Calculated properties

Formula  Space group  Case  Method  Remark  Isotropic component of the ⁵⁷Fe A tensor [MHz]  ⁵⁷Fe dipolar hyperfine parameter A_dip (A∥ = A_iso + 2A_dip) [MHz]
C-type yttrium oxide  -  Fe(Y), charge +2, spin 3/2, on the Y site with 6 O at a mean 2.28 Å, about S6 symmetry, nucleus: Fe with 6 O at 1.94 Å, part of the defect and with the most spin  DD-PBE0 on HSE06 geometries  transition-metal guests' couplings missed their lab check; the orbital term is left out, and may be large  -14.1  0.47
β-gallium oxide  C2/m  Fe(Ga)–Ca(Ga) pair, charge -1, spin 5/2, on the Ga site with 6 O at a mean 2.00 Å and the Ga site with 6 O at a mean 2.00 Å, about C1 symmetry, nucleus: Fe with 6 O at 1.88 to 2.13 Å, part of the defect and with the most spin  DFT-HSE06  transition-metal guests' couplings missed their lab check; the orbital term is left out, and may be large  -20.8  0.08